Relaxed structures from a DFT study of I on Te's site in Mg3CdTe4 (P-43m)

They can include metastable forms and reference structures, such as a clean host or a free molecule. Learned potentials proposed many of the starting structures, and made any amorphous part.

A periodic cell (Cd6IMg18Te23, net moment 1 μB), relaxed in DD-RSH-CAM:
48
Lattice="6.4584 -6.4584 6.4584 6.4584 -6.4584 -6.4584 6.4584 12.9167 0" pbc="T T T"
I 8.047 -4.852 -4.85
Te 11.248 -1.661 -4.806
Te 11.261 4.805 -4.706
Mg 9.661 0.018 -3.251
Mg 9.727 -6.519 -3.194
Mg 6.382 -3.17 -3.182
Mg 12.914 3.175 -3.23
Mg 9.631 6.462 -3.231
Te 11.252 -11.167 -1.662
Te 11.261 -4.821 -1.66
Te 1.75 -1.662 -1.658
Te 8.094 -1.646 -1.653
Te 14.541 4.812 -1.659
Te 11.271 8.081 -1.651
Te 14.533 -1.651 -1.638
Te 4.809 1.627 -1.643
Te 11.263 1.603 -1.636
Te 8.066 4.805 -1.632
Cd 12.92 -6.456 -0.028
Mg 9.674 -3.243 -0.001
Mg 16.186 -3.191 0.013
Cd 6.467 0.008 -0.014
Cd 12.896 -0.035 -0.006
Mg 9.692 3.229 -0.021
Mg 16.097 3.215 0.012
Mg 3.263 3.267 -0.049
Cd 6.43 6.431 -0.003
Cd 12.894 6.428 -0.03
Mg 9.672 9.638 0.014
Te 11.281 -8.094 1.6
Te 8.075 -4.838 1.605
Te 14.535 -4.821 1.608
Te 11.257 -1.663 1.638
Te 4.813 -1.626 1.601
Te 8.098 1.629 1.627
Te 14.501 1.628 1.632
Te 11.276 4.814 1.613
Te 8.083 8.044 1.634
Mg 9.685 -6.456 3.193
Mg 6.451 -3.228 3.186
Mg 12.912 -3.239 3.22
Mg 9.69 -0.008 3.225
Mg 6.466 3.221 3.221
Mg 12.913 3.259 3.272
Mg 9.721 6.456 3.264
Te 8.085 -1.654 4.805
Te 11.268 1.606 4.828
Cd 11.983 5.525 5.523

A periodic cell (Cd6IMg18Te23, charge -1), relaxed in DD-RSH-CAM:
48
Lattice="6.4584 -6.4584 6.4584 6.4584 -6.4584 -6.4584 6.4584 12.9167 0" pbc="T T T"
Cd 7.488 -7.453 -5.413
I 8.13 -4.21 -4.821
Te 11.33 -1.48 -4.812
Te 11.125 4.738 -4.828
Mg 9.403 -6.794 -3.467
Mg 9.659 0.123 -3.264
Mg 12.817 -3.228 -3.219
Mg 12.94 3.357 -3.232
Mg 9.693 6.437 -3.243
Mg 6.336 -2.969 -3.092
Te 11.076 -4.922 -1.836
Te 4.893 -4.854 -1.666
Te 14.502 -1.63 -1.692
Te 8.126 -1.506 -1.602
Te 4.788 1.676 -1.602
Te 11.283 1.687 -1.644
Te 8.051 4.855 -1.636
Te 14.572 4.713 -1.42
Cd 12.782 -6.421 -0.118
Mg 9.678 -3.262 -0.078
Mg 3.288 -3.178 -0.064
Mg 3.354 3.554 -0.139
Mg 16.062 -3.239 -0.043
Cd 12.897 -0.006 -0.032
Mg 16.254 3.046 0.01
Mg 9.694 3.297 -0.028
Cd 6.533 6.597 0.011
Cd 6.491 -6.466 0.077
Cd 6.477 0.082 0.062
Te 11.228 -8.042 1.604
Te 8.108 -4.765 1.641
Te 14.429 -4.825 1.571
Te 4.975 -1.707 1.615
Te 11.243 -1.652 1.591
Te 14.527 1.578 1.642
Te 8.096 1.745 1.643
Te 11.223 4.871 1.659
Te 8.173 8.173 1.665
Mg 9.648 -6.43 3.218
Mg 12.883 -3.203 3.223
Mg 9.682 0.046 3.159
Mg 12.902 3.238 3.165
Mg 6.395 -3.349 3.334
Mg 9.755 6.57 3.34
Te 8.048 -1.545 4.73
Te 14.578 4.77 4.699
Te 11.264 1.651 4.795
Te 5.009 -5.006 5.006

A periodic cell (Cd6IMg18Te23, net moment 1 μB), relaxed in DD-RSH-CAM:
48
Lattice="6.4584 -6.4584 6.4584 6.4584 -6.4584 -6.4584 6.4584 12.9167 0" pbc="T T T"
Te 11.333 -1.564 -4.803
Te 8.093 1.62 -4.781
Te 11.228 4.766 -4.805
I 8.412 -4.475 -4.472
Mg 9.684 6.423 -3.252
Mg 12.929 -3.206 -3.217
Mg 9.706 0.026 -3.193
Mg 6.456 3.228 -3.212
Mg 12.884 3.228 -3.247
Mg 9.827 -6.543 -3.074
Mg 6.353 -3.07 -3.063
Te 11.343 -4.807 -1.574
Te 8.107 -1.573 -1.563
Te 14.571 -1.645 -1.641
Te 4.797 1.625 -1.639
Te 11.301 1.635 -1.602
Te 8.082 4.825 -1.626
Te 14.526 4.832 -1.637
Te 11.287 8.065 -1.634
Mg 3.369 3.386 -0.076
Cd 6.463 -6.457 0.033
Cd 12.967 -6.473 0.041
Mg 9.693 -3.228 0.025
Mg 16.131 -3.248 0.019
Cd 0.061 0.027 0.019
Cd 12.939 -0.033 -0.001
Cd 6.465 0.073 0.046
Mg 9.698 3.248 -0.006
Mg 16.126 3.189 -0.041
Cd 6.481 6.523 -0.029
Mg 9.665 9.69 -0.047
Te 11.277 -8.114 1.602
Te 8.099 -4.811 1.642
Te 4.806 -1.611 1.602
Te 14.558 1.607 1.618
Te 11.273 4.825 1.637
Te 8.092 8.127 1.619
Te 11.284 -1.644 1.652
Te 8.11 1.674 1.66
Mg 9.665 -6.495 3.209
Mg 6.41 -3.243 3.205
Mg 9.686 -0.001 3.223
Mg 12.914 3.194 3.188
Mg 9.666 6.477 3.202
Te 14.574 4.746 4.726
Te 8.078 -1.65 4.802
Te 11.255 1.64 4.806
Te 11.228 8.117 4.753
